Calculated properties

Compound; Space group; Case; Theory; Remark; Ballistic conductance per width [G₀/nm]; Ballistic conductance per cross-sectional area [×10¹⁵ S/m²]; Ratio to the bulk's ballistic conductance per area; Ratio to the bulk's conductivity (at the same constant relaxation time); Ratio to the clean film's ballistic conductance (along the same crystal direction)
niobium phosphide (NbP); I4_1md; free-standing 1.09 nm thick (112) film, asymmetric slab of 10 atomic layers, ordered Cl adlayer of 3.4 atoms/nm² on the Nb-terminated top surface, T = 300 K, transport along [11-1]; PBEsol on rescaled r2SCAN geometries; "not checked against measurements; functionals differ widely on its moments"; 2.74; 0.195; 5.08; 3.00; 1.15
tungsten carbide (WC); P-6m2; free-standing 1.28 nm thick (0001) film, conduction along [1-100] at 300 K, ordered array of 6.8 hydrogen adatoms per nm² on the upper face of 9 atomic layers ending in tungsten on both sides; RPBE on rescaled r2SCAN geometries; not checked against measurements; 6.75; 0.407; 1.48; 1.25; 1.01